First-principles data

- In6NP2As3 (space group P1, No. 1): r²SCAN cell parameter a 4.129 Å, b lattice parameter 7.191 Å, c-axis lattice parameter 10.95 Å
- FeMg2BaH8 (space group P-3m1, No. 164), copper-for-magnesium substitution, substituted fraction x = 1/6: r²SCAN cell parameter a 4.552 Å, c-axis lattice parameter 6.811 Å, mean dopant–nearest-neighbour distance 1.576 Å, relative change in volume per atom -0.597 %